DFT results

The (100) surface of Sc4SbTe3 [I4/mmm] (5.8 Å film) was studied in r2SCAN (remark: doubtful), where its mean density of states in a window of roughly ±0.2 eV centred on E_F equals 0.668 states/eV per atom.
cubic IrCoCuAl [F-43m] was studied in optPBE-vdW, where its mean density of states in a window of roughly ±0.2 eV centred on E_F equals 1.088 states/eV per atom, its mean Fermi speed equals 2.684 10⁵ m/s, its spin polarization near E_F equals -60.49 % and its maximum atom-resolved spin moment equals 0.876 μB.
Within r2SCAN, a (100)-oriented tetragonal ScCo4Sn2Ge4 surface [I-42m] (film thickness 9.7 Å) is found to have a mean density of states in a window of roughly ±0.2 eV centred on E_F of 0.550 states/eV per atom.
Within GAM, tetragonal Zr4TiZn [P4/mmm] is found to have a mean density of states in a window of roughly ±0.2 eV centred on E_F of 1.350 states/eV per atom.
a (001)-oriented monoclinic Ta10W surface [C2/m] (film thickness 18.5 Å) was studied in r2SCAN+D3(BJ)-ATM, where its mean density of states in a window of roughly ±0.2 eV centred on E_F equals 1.191 states/eV per atom.
The (110) surface of Ca4FeO5 [I4/m] (10.4 Å film) was studied in r2SCAN, where its mean density of states in a window of roughly ±0.2 eV centred on E_F equals 0.146 states/eV per atom and its spin polarization near E_F equals -56.19 %.
Within HSE06, a (001)-oriented orthorhombic HfCoGe surface [Pnma] (film thickness 10.7 Å) is found to have a mean density of states in a window of roughly ±0.2 eV centred on E_F of 0.569 states/eV per atom.
a (111)-oriented cubic EuPd3 surface [Pm-3m] (film thickness 7.1 Å) was studied in HSEsol (remark: doubtful), where its mean density of states in a window of roughly ±0.2 eV centred on E_F equals 0.397 states/eV per atom.
Within r2SCAN, a (110)-oriented monoclinic PtPdTe4 surface [C2/m] (film thickness 7.9 Å) is found to have a mean density of states in a window of roughly ±0.2 eV centred on E_F of 0.367 states/eV per atom.
Within r2SCAN, a (101)-oriented tetragonal Zr5AlPb2 surface [I4/mcm] (film thickness 12.3 Å) is found to have a mean density of states in a window of roughly ±0.2 eV centred on E_F of 0.952 states/eV per atom.
Within OFR2, a (001)-oriented tetragonal TiGa2 surface [I41/amd] (film thickness 6.0 Å) (remark: doubtful) is found to have a mean density of states in a window of roughly ±0.2 eV centred on E_F of 0.487 states/eV per atom.
a (001)-oriented orthorhombic Fe2Ir surface [Cmcm] (film thickness 6.0 Å) was studied in r2SCAN (remark: not the ground state), where its mean density of states in a window of roughly ±0.2 eV centred on E_F equals 0.883 states/eV per atom, its spin polarization near E_F equals -13.11 % and its maximum atom-resolved spin moment equals 3.035 μB.
Within SOGGA, a (11-20)-oriented rhombohedral AgCuZn2 surface [R-3m] (film thickness 5.5 Å) (remark: doubtful) is found to have a mean density of states in a window of roughly ±0.2 eV centred on E_F of 0.322 states/eV per atom.
a (100)-oriented monoclinic CoNiSi2 surface [P21] (film thickness 13.2 Å) was studied in r2SCAN+rVV10, where its mean density of states in a window of roughly ±0.2 eV centred on E_F equals 0.307 states/eV per atom.
Within HSE06, orthorhombic MnFe2Co3 [Cmmm] is found to have a mean density of states in a window of roughly ±0.2 eV centred on E_F of 0.359 states/eV per atom, a spin polarization near E_F of -38.15 % and a maximum atom-resolved spin moment of 3.593 μB.
a (001)-oriented orthorhombic SrMg2Pt surface [Cmcm] (film thickness 4.1 Å) was studied in vdW-DF-C09, where its mean density of states in a window of roughly ±0.2 eV centred on E_F equals 0.423 states/eV per atom.